{"compound": "aqueous [VO2(C2H4O2)(H2O)3]⁺", "system": "distorted octahedral, singlet, ligand bound by 1 carboxyl O, protonated at carboxyl O; ligand, in any protonation state: acetate", "method": "ωB97M-V/SMD//B3LYP-D4 with no outer waters", "Wiberg bond order of the V–O(carboxyl) bond": 0.18, "lowest vanadium–oxido Wiberg bond order": 1.81, "max WBI(V–O_oxo)": 1.98, "minimum vanadium–water Wiberg bond index": 0.20, "WBI_max(V–OH₂)": 0.35}